CuZnO2 (P3m1), neutral Zn-on-Cu antisite (site 3 of 3), 48-atom cell, from the pure elements / PBEsol / energy of formation -1.86 eV